Simulation summary

## Zr3GaC2 (zirconium gallium carbide) [P6_3/mmc], neutral zirconium self-interstitial (Zr_i), 36-atom cell
SOGGA results
DOS within ~0.4 eV of EF: 0.275 states/eV per atom